* copper chromium disulfide (space group R3m), neutral S antisite on the Cu site, in-plane strain: +3% biaxial, plane: (0001), cell size: 28 atoms, μi = μi(pure element): DFT-r2SCAN (remark: doubtful: it includes the strain energy of another functional's geometry) formation energy 2.19 eV
* KLaTi2O6 (space group P4/mmm), neutral vacancy on the La sublattice, relative to the pure elements, supercell of 40 atoms: DFT-PBE (remark: doubtful: it includes the strain energy of another functional's geometry) formation energy 12.08 eV
* InAlAsP (space group P3m1), neutral P antisite on the Al site, relative to the pure elements, supercell of 36 atoms: DFT-r2SCAN formation energy 3.02 eV
* Pb2BrI3 (space group P3m1), neutral Pb vacancy (next to 3 Br and 3 I), 24-atom cell, from the pure elements: SevenNet-l3i5+D3(BJ) (machine-learned potential) formation energy 2.71 eV
* MgZn5O6 (space group P3m1), neutral vacancy on the Zn sublattice (site 5 of 5), relative to the pure elements, supercell of 36 atoms: DFT-PBEsol formation energy 5.52 eV
* Zr6CN5 (space group P2/m), neutral N interstitial, relative to the pure elements, supercell of 24 atoms: PET-OMat-S (machine-learned potential) formation energy 2.68 eV
* TaWSe4 (space group P-6m2), neutral vacancy on the Se sublattice (next to 3 Ta), relative to the pure elements, supercell of 24 atoms: PET-OMAD-S (machine-learned potential) (remark: doubtful: it includes the strain energy of another functional's geometry) formation energy 2.88 eV
* Y2GaInN4 (space group R-3m), neutral In antisite on the Ga site, relative to the pure elements, supercell of 32 atoms: r2SCAN+D3(BJ) (remark: doubtful: it includes the strain energy of another functional's geometry) formation energy 0.06 eV
* B1 zirconium nitride, neutral B at an interstitial site, N-rich limit, 32-atom supercell: vdW-DF-cx (remark: doubtful: it includes the strain energy of another functional's geometry) formation energy 3.59 eV
* MoPt2Si3 (space group Pmc21), neutral vacancy on the Mo sublattice, relative to the pure elements, supercell of 24 atoms: DFT-PBEsol formation energy 2.50 eV
* Heusler LiPd2Ga, neutral Pd antisite on the Li site, relative to the pure elements, supercell of 32 atoms: DFT-PBE (remark: doubtful: it includes the strain energy of another functional's geometry) formation energy 1.12 eV
* Cu3Sn (space group P63/mmc), neutral H at an interstitial site, Cu-rich limit, 24-atom supercell: BLYP (remark: doubtful: it includes the strain energy of another functional's geometry) formation energy 1.28 eV
* Rb3TaO8 (space group I-42m), neutral vacancy on the O sublattice (site 1 of 2), relative to the pure elements, supercell of 24 atoms: MACE-MPA-0 (machine-learned potential) formation energy 0.13 eV
* WTiMo2Te8 (space group Pmm2), neutral Ti antisite on the Mo site (site 1 of 2), relative to the pure elements, supercell of 24 atoms: rev-vdW-DF2 formation energy -0.58 eV
* Ru2Si (space group Pnma), neutral Ru vacancy (site 2 of 2), 24-atom cell, Ru-rich: DFT-PBE (remark: doubtful: it includes the strain energy of another functional's geometry) formation energy 1.44 eV
* SnSSe, neutral Se-on-S antisite (site 2 of 3) in a sheet, 27-atom cell, from the pure elements: DFT-PBEsol formation energy 0.15 eV